DFT (r2SCAN) predicts that Ti2TaAlC2 (P6_3/mmc, No. 194) has a mean Bader charge on titanium atoms of 1.44 e, a mean Bader charge on tantalum atoms of 1.90 e, a mean Bader charge on aluminum atoms of -0.79 e and a mean Bader charge on carbon atoms of -2.00 e.

DFT (r2SCAN) predicts that Ni3AuSi6 (R-3m, No. 166) has a mean Bader charge on nickel atoms of -0.98 e, a mean Bader charge on gold atoms of -0.58 e and a mean Bader charge on silicon atoms of 0.58 e.

DFT (r2SCAN) predicts that ScPtCuSn (F-43m, No. 216) has a mean Bader charge on scandium atoms of 1.59 e, a mean Bader charge on platinum atoms of -1.58 e, a mean Bader charge on copper atoms of -0.25 e and a mean Bader charge on tin atoms of 0.24 e.

DFT (r2SCAN) gives Ba2Sr3Ge3Si4 (P-62m, No. 189) a mean Bader charge on barium atoms of 1.18 e, a mean Bader charge on strontium atoms of 1.31 e, a mean Bader charge on germanium atoms of -1.09 e and a mean Bader charge on silicon atoms of -0.75 e.

DFT (r2SCAN) gives Mg16MnAl12 (Cm, No. 8) a mean Bader charge on magnesium atoms of 1.39 e, a mean Bader charge on manganese atoms of -0.88 e and a mean Bader charge on aluminum atoms of -1.78 e.

r2SCAN+rVV10 predicts that NaPbZnCl5 (C2/c, No. 15) has a mean Bader charge on sodium atoms of 0.88 e, a mean Bader charge on lead atoms of 1.39 e, a mean Bader charge on zinc atoms of 1.18 e and a mean Bader charge on chlorine atoms of -0.69 e.

DFT (r2SCAN) predicts that Zr2MnIr (P4/mmm, No. 123) has a mean Bader charge on zirconium atoms of 1.30 e, a mean Bader charge on manganese atoms of -0.79 e and a mean Bader charge on iridium atoms of -1.80 e.

DFT (r2SCAN) gives GdPu2H8 (Immm, No. 71) a mean Bader charge on gadolinium atoms of 1.82 e, a mean Bader charge on plutonium atoms of 1.59 e and a mean Bader charge on hydrogen atoms of -0.62 e.

r2SCAN+rVV10 gives CdS6I2 (C2/m, No. 12) a mean Bader charge on cadmium atoms of 0.92 e, a mean Bader charge on sulfur atoms of -0.01 e and a mean Bader charge on iodine atoms of -0.44 e.

DFT (r2SCAN) gives Hf3Ni2Cu4 (P-62m, No. 189) a mean Bader charge on hafnium atoms of 1.62 e, a mean Bader charge on nickel atoms of -1.30 e and a mean Bader charge on copper atoms of -0.56 e.

DFT (r2SCAN) predicts that RbNa2AgF8 (P-1) has a mean Bader charge on rubidium atoms of 0.92 e, a mean Bader charge on sodium atoms of 0.92 e, a mean Bader charge on silver atoms of 1.79 e and a mean Bader charge on fluorine atoms of -0.57 e.

r2SCAN+rVV10 predicts that KAc2US6 (R3, No. 146) has a mean Bader charge on potassium atoms of 0.81 e, a mean Bader charge on actinium atoms of 2.12 e, a mean Bader charge on uranium atoms of 2.21 e and a mean Bader charge on sulfur atoms of -1.21 e.

DFT (r2SCAN) gives safflorite (CoAs2) (Pnnm, No. 58) a mean Bader charge on cobalt atoms of 0.15 e and a mean Bader charge on arsenic atoms of -0.08 e.

r2SCAN+rVV10 predicts that CsK2InAs2 (Ibam) has a mean Bader charge on cesium atoms of 0.67 e, a mean Bader charge on potassium atoms of 0.76 e, a mean Bader charge on indium atoms of 0.62 e and a mean Bader charge on arsenic atoms of -1.41 e.

DFT (r2SCAN) predicts that SrCa3Au2 (C2/m, No. 12) has a mean Bader charge on strontium atoms of 1.31 e, a mean Bader charge on calcium atoms of 1.06 e and a mean Bader charge on gold atoms of -2.25 e.

r2SCAN+rVV10 gives La2Se2S (Ibam, No. 72) a mean Bader charge on lanthanum atoms of 1.88 e, a mean Bader charge on selenium atoms of -1.28 e and a mean Bader charge on sulfur atoms of -1.22 e.